Simulation summary

CuCo₂Te₄ (space group I4₁/amd, #141), neutral interstitial copper, 28-atom supercell by DFT (r2SCAN) => greatest distance moved by any host atom 0.070 Å
Fe₆Co₄PdNi (space group P2/m, #10), neutral nitrogen interstitial, 24-atom supercell by DFT-PBEsol => greatest distance moved by any host atom 0.276 Å
Ti₆Ga₂C (space group P4/mmm, #123), neutral interstitial carbon, 36-atom supercell by DFT (r2SCAN) => greatest distance moved by any host atom 0.145 Å
Fe₂Pd₃Ni₃ (space group Pmmm, #47), neutral oxygen interstitial, 32-atom supercell by DFT-PBEsol => greatest distance moved by any host atom 0.255 Å
Nb₂Mn₃Ir (space group P6₃/mmc, #194), neutral iridium-on-manganese antisite, 36-atom supercell by DFT (r2SCAN) => greatest distance moved by any host atom 0.147 Å
Y₈Ge₃TeSe₄ (space group R3̄m, #166), neutral boron interstitial, 32-atom supercell by DFT (r2SCAN) => greatest distance moved by any host atom 0.300 Å
Sr₂Pt₄Si₃ (space group C2, #5), neutral helium interstitial, 36-atom supercell by DFT (r2SCAN) (remark: doubtful: the cell, or its vacuum, may be too small for this result) => greatest distance moved by any host atom 0.652 Å
Ca₂Ni₂GaC (space group Immm, #71), neutral gallium-on-calcium antisite, 24-atom supercell by DFT (r2SCAN) => greatest distance moved by any host atom 0.194 Å
Ca₃MgIn₁₂ (space group P4/mmm, #123), neutral helium interstitial, 32-atom supercell by DFT (r2SCAN) => greatest distance moved by any host atom 0.361 Å
ZrTa₅Mo₆ (space group C2/m, #12), neutral missing molybdenum atom (14-fold site), 24-atom supercell by DFT (r2SCAN) => greatest distance moved by any host atom 0.150 Å
Ca2MgPt4Sn3 (space group P-4m2), neutral Sn interstitial, 30-atom cell by DFT-PBEsol => greatest distance moved by any host atom 1.912 Å
V₂MoFe (space group P4/mmm, #123), neutral carbon interstitial, 32-atom supercell by DFT (r2SCAN) => greatest distance moved by any host atom 0.351 Å
Ca₂IrCuN (space group P4/mmm, #123), neutral boron interstitial, 30-atom supercell by DFT (r2SCAN) => greatest distance moved by any host atom 0.568 Å
Zr4NbN5 (space group R-3m), neutral H interstitial, 30-atom cell by DFT (r2SCAN) => greatest distance moved by any host atom 0.151 Å
ZrPt5Zn4 (space group P4/mmm), neutral Pt interstitial, 40-atom cell by DFT (r2SCAN) => greatest distance moved by any host atom 1.085 Å
IrAlO4 (space group I41md), neutral N interstitial, 48-atom cell by DFT (r2SCAN) => greatest distance moved by any host atom 0.504 Å
ScIn₂AlN₄ (space group R3̄m, #166), neutral oxygen interstitial, 32-atom supercell by DFT (r2SCAN) => greatest distance moved by any host atom 0.623 Å
TaMoS₂Te₂ (space group Pm, #6), neutral hydrogen interstitial, 24-atom supercell by r2SCAN+rVV10 => greatest distance moved by any host atom 0.069 Å
SrCa4Ag2 (space group P21/m), neutral Sr vacancy, 28-atom cell by DFT (r2SCAN) => greatest distance moved by any host atom 0.628 Å
BaZrGeO₅ (space group C2/c, #15), neutral hydrogen interstitial, 32-atom supercell by DFT (r2SCAN) => greatest distance moved by any host atom 0.365 Å
Zr₂TaC₂ (space group C2/c, #15), neutral interstitial zirconium, 30-atom supercell by DFT (r2SCAN) => greatest distance moved by any host atom 1.085 Å
SrZrTeO₆ (space group P312, #149), neutral interstitial zirconium, 27-atom supercell by DFT (r2SCAN) => greatest distance moved by any host atom 0.483 Å
YScN₂ (space group C2/m, #12), neutral interstitial scandium, 32-atom supercell by DFT (r2SCAN) => greatest distance moved by any host atom 0.543 Å
TaPd₆Al (space group P4/mmm, #123), neutral oxygen interstitial, 32-atom supercell by DFT (r2SCAN) => greatest distance moved by any host atom 0.421 Å
Y₆In₂O (space group Fm3̄m, #225), neutral interstitial oxygen, 36-atom supercell by DFT (r2SCAN) => greatest distance moved by any host atom 0.032 Å
Sr₂MgIr₄Ge₃ (space group P4̄m2, #115), neutral carbon interstitial, 30-atom supercell by DFT (r2SCAN) => greatest distance moved by any host atom 0.549 Å
Ba3Au2In7 (space group C2/m), neutral B interstitial, 36-atom cell by DFT-PBEsol => greatest distance moved by any host atom 0.281 Å
Sn2PtSe6 (space group P-31m), neutral F interstitial, 27-atom cell by r2SCAN+rVV10 => greatest distance moved by any host atom 1.009 Å
Ga₅Al₂As₆Sb (space group R3m, #160), neutral interstitial antimony, 42-atom supercell by DFT (r2SCAN) => greatest distance moved by any host atom 1.466 Å
Cs2TeI6 (space group Fm-3m), neutral H interstitial, 36-atom cell by DFT (r2SCAN) => greatest distance moved by any host atom 0.354 Å
Cd₄Se₃Te (space group Pm, #6), neutral hydrogen interstitial, 32-atom supercell by DFT (r2SCAN) => greatest distance moved by any host atom 0.648 Å
FrAg₂CuSe₂ (space group C2/m, #12), neutral silver-on-copper antisite, 24-atom supercell by DFT (r2SCAN) => greatest distance moved by any host atom 0.237 Å